When gamma-NaFeO₂ is calculated with a study of an altermagnet's splitting in HSE06 (with r2SCAN+U's k-mesh correction), the mean altermagnetic spin-splitting energy calculated with the HSE06 hybrid functional is 0.029 eV.

When Li2V3O5 (C2/m) is calculated with r2SCAN+U, the net spin moment is 0.0 μB per atom.